Calculated properties

compound & system & theory & remark & shortest Ta-Mo distance from the solute [Å] & shortest Ta-Si distance from the solute [Å] & shortest Ta-Ti distance from the solute [Å] & shortest Ta-N distance from the solute [Å] & Bader charge of the Ta solute [e] & Hirshfeld spin moment of the Ta solute [μB] \\
\hline
Ta occupying Si sites at the coincidence-lattice interface of tetragonal MoSi2(110) against Ti-terminated TiN(111) & most favorable segregation site, 1 solute per 0.71 nm², supercell with 4:9 surface cells, rotation angle 0.1°, in-plane strains in TiN of 0.9% and 0.6% & r2SCAN meta-GGA & an idealized interface, with no sites tried inside the TiN & 2.63 & 2.65 & 2.81 & 3.61 & 0.47 & 0.00 \\